[ωB97M-V/SMD//B3LYP-D4 with no outer waters] aqueous conversion of [B(C2H3O2)2(OH)(H2O)] (tetrahedral, singlet, ligand bound by 2 carboxyl O) to [B(C2H3O2)(C2H4O2)(OH)2] (tetrahedral, singlet, ligand bound by 2 carboxyl O, protonated at carboxyl O), balanced by liquid water; ligand, in any protonation state: acetate (remark: not checked against measurements): standard Gibbs energy change at 25 °C = -4.6 kJ/mol
[RPBE//rev-vdW-DF2] Ru(acac)(CO) adsorbed on Al/Ru-terminated RuAl(110), acac: acetylacetonate (remark: the same calculation in rev-vdW-DF2 missed its lab check): formation energy (against Ru(s), CH4(g), H2O(g) and H2(g)) = 8.34 eV